1. methylated amorphous SiO2 (a model of SiOCH), with 2.8 Si-CH3 and 1.4 OH per nm², bis(N,N'-diisopropylacetamidinato)cobalt adsorbed on a full inhibitor layer of (dimethylamino)trimethylsilane (bound by SiMe3(NMe2) + H* → SiC3H9* + C2H7N; 0.7 per nm²), 1.45 nm² cell: r2SCAN+rVV10 (remark: not checked against measurements; one patch of a glass that a learned potential made; the slab may have a lower form) molecular adsorption energy (negative if bound) -0.83 eV
2. a-HfO2 with an OH site density of 6.7 sites/nm², (cyclopentadienyl)tris(dimethylamido)hafnium adsorbed on a full inhibitor layer of 1-hexyne (bound by BuCCH + OH* → C6H9* + H2O; 5.0 per nm²), less one molecule per cell,, 1.19 nm² cell: HSE06-D3(BJ)//r2SCAN+rVV10 (remark: not checked against measurements; one patch of a glass that a learned potential made) molecular adsorption energy (negative if bound) -0.83 eV
3. clean (100)-oriented TiN surface, trihydrido(trimethylamine)aluminium adsorbed, 1.16 nm² cell: rev-vdW-DF2//r2SCAN+rVV10 (remark: not checked against measurements; its electronic state is in doubt) molecular adsorption energy (negative if bound) -1.87 eV